rhombohedral BaAgBr₆ (R3̄m)
functional: HSE06
calculated band gap: 0.0 eV

orthorhombic titanium orthosilicate (C222₁), fixed SnSiO₄ cell
functional: r2SCAN
calculated band gap: 4.7 eV

triclinic TlIn₃H₄Te₄ (P1)
functional: HSE06+D3(BJ)
calculated band gap: 1.4 eV

FeCoPt2Ni4 (C222)
functional: HSE06
calculated band gap: 0.0 eV

Ti3Ru2CoAl3 (P-62m)
functional: HSE06
calculated band gap: 0.0 eV

tetragonal Na₂MnSnTe₄ (P4̄)
functional: r2SCAN
remark: doubtful: it relaxed to a cell whose proportions differ from the given one's by over 8%
calculated band gap: 1.3 eV

HgSn4SeTe4 (I4mm)
functional: PBEsol+SOC
calculated band gap: 0.0 eV

stibnite antimony trisulfide (Pnma)
functional: HSE06+D3(BJ)
calculated band gap: 1.8 eV
measured: band gap 1.78 eV (direct)

Ba3CoO6 (C2/m)
functional: optB86b-vdW
calculated band gap: 0.0 eV

rhombohedral Pb₃CdS₂Se₂ (R3m), uniaxial strain ∥ [112̄0]: -4.5%, transverse dimensions constant
functional: PBEsol
remark: doubtful: the gap is so narrow that the bands may be crossed or inverted
calculated band gap: 0.1 eV

cubic Hf₃Pb (Pm3̄m)
functional: PBEsol
calculated band gap: 0.0 eV

MgCd5Te6 (C222)
functional: PBEsol
calculated band gap: 0.9 eV

tetragonal RhPt₂Zn₄ (I4/mmm)
functional: sX-LDA
calculated band gap: 0.0 eV

BaSr3O4 (Pm-3m), -1% biaxial strain in the (001) plane
functional: LDA+SOC
calculated band gap: 1.9 eV

tetragonal AgBiOTe (P4/nmm), applied [001]–[110] shear of +1.5%
functional: HSE06
calculated band gap: 0.6 eV

hexagonal NbCuZn (P6̄m2), fixed NbIrZn cell
functional: HSE06
calculated band gap: 0.0 eV